DFT results

At the vdW-DF level, RbKAgAs (P2_1/m) (remark: doubtful) shows a hole mass (harmonic mean over directions) of 2.989 m_e.